DFT results

1. Cl-terminated Si0.5Ge0.5(100)(2×1) (one Cl per dimer atom) vs. amorphous SiO2 with 4.1 OH/nm², initial uptake of (tert-butyl)phosphine with no inhibitor, at 10 Pa precursor: transition-state theory on ωB97M-V//r2SCAN+rVV10 (no better than guessing on published processes) (remark: r2SCAN+rVV10 missed its lab check on sticking probabilities; first steps on ideal surfaces, not a film's selectivity; one patch of a glass that a learned potential made; the limits are for a further step that takes 1 s or no time; the slab has a lower form; this approach missed its lab check on selectivity; uptake on Cl-terminated SiGe may be too low; uptake on SiO2 may be too low) lower bound on log₁₀ of the uptake rate on Cl-passivated SiGe relative to that on SiO2 (T = 400 °C) 13.2, lower bound on log₁₀ of the uptake rate on Cl-passivated SiGe relative to that on SiO2 (T = 500 °C) 11.6, lower bound on log₁₀ of the uptake rate on Cl-passivated SiGe relative to that on SiO2 (T = 600 °C) 10.4, upper limit of log10 uptake-rate selectivity for Cl-terminated SiGe over SiO2 at 400 °C 15.1, upper limit of log10 uptake-rate selectivity for Cl-terminated SiGe over SiO2 at 500 °C 13.3, upper limit of log10 uptake-rate selectivity for Cl-terminated SiGe over SiO2 at 600 °C 11.9